Computed values

With r2SCAN with HSE06's shift, we obtain for melt-quenched amorphous SiAlYON (30.4 at.% Si, 7.1 at.% Al, 2 at.% Y, 32.7 at.% O and 27.8 at.% N) (remark: a learned potential made the glass) a calculated optical band gap (Tauc) of 5.21 eV and an optical constant n at 633 nm of 1.788.
With r2SCAN+rVV10, we obtain for amorphous Ge50S21Se16Te13 (remark: a learned potential made the glass) a volumetric mass density of 4.563 g/cm3, a modulus of elasticity of 31.8 GPa, an average CN of 2.99, an avg. bond length of 2.489 Å and an E_form of -0.0856 eV/atom.